Simulation summary

With DFT-PBEsol, we obtain for Ca2AuBi (Fm-3m) a min. optical phonon freq. at Γ (imag. as negative) of 35.17 cm^-1. Calculations on LuAuSSe (R-3m) with PET-OMAD-S (machine-learned potential) yield a cell volume per atom of 22 A^3/atom.